Simulation summary

Q: What does r2SCAN give for a Si vacancy with 2 N in place of 2 C beside it near the interface of nitrided SiO2 on the polar faces of 4H-SiC (3.2 Å into 4H-SiC from interface 1, Si face (0001) of 4H-SiC against nitrided SiO$_{2}$) (remark: one site in one model; a broken-symmetry spin state; the same calculation in HSE06 missed its lab check)?
A: The defect level (0/-1) above E$_{V}$ of 4H-SiC is 1.14 eV.